Computed values

Formula, Method, Remark, Result
an O vacancy in amorphous In-Ga-Zn oxide (In:Ga:Zn = 3:1:2), DD-PBE0, a learned potential made the glass; not checked against measurements; only 10 of 28 sites gave a value; in r2SCAN it would probably ionise first at most sites; a larger cell would probably lower r2SCAN's barrier at most sites, "inter-site standard deviation of the lowest single-step vacancy migration energy, charge 0 0.35 eV"
amorphous SnO₂ containing an H_i defect, DD-PBE0, a learned potential made the glass; not checked against measurements; only 4 of 18 sites gave a value; in r2SCAN it would probably ionise first at some sites; a larger cell would probably lower r2SCAN's barrier at some sites, "σ of the lowest single-hop energy barrier over sites, metal-bound H → hydroxyl, charge -1 0.43 eV"
oxygen vacancy in amorphous In–Ga–O (In:Ga = 1:5), DD-PBE0, a learned potential made the glass; not checked against measurements; only 16 of 32 sites gave a value; in r2SCAN it would probably ionise first at most sites; a larger cell would probably lower r2SCAN's barrier at most sites, "inter-site standard deviation of the lowest single-step vacancy migration energy, charge 0 0.66 eV"
interstitial H in amorphous InGaZnO4 of low density (5.24 g/cm³), HSE06 (relaxed in HSE06), a learned potential made the glass; not checked against measurements; in r2SCAN it would probably ionise first at some sites, "standard deviation of the minimum single-jump activation energy across sites (H hopping among metals, charge -1) 0.25 eV"
"hydrogen interstitial defect in a-In-Nb-O, In/Nb = 5/1", HSE06 (relaxed in HSE06), a learned potential made the glass; not checked against measurements; in r2SCAN it would probably ionise first at some sites, "standard deviation of the minimum single-jump activation energy across sites (H hopping among metals, charge -1) 0.37 eV"
"hydrogen interstitial defect in a-In-Sc-O, In/Sc = 5/1", HSE06 (relaxed in HSE06), a learned potential made the glass; not checked against measurements; in r2SCAN it would probably ionise first at some sites, "standard deviation of the minimum single-jump activation energy across sites (H hopping among metals, charge -1) 0.34 eV"
"interstitial hydrogen in amorphous indium–gallium–tin–zinc oxide, In:Ga:Sn:Zn = 2:1:1:2", DD-PBE0, a learned potential made the glass; not checked against measurements, "σ over sites of the lowest single-hop barrier, proton hopping to another O, charge +1 0.25 eV"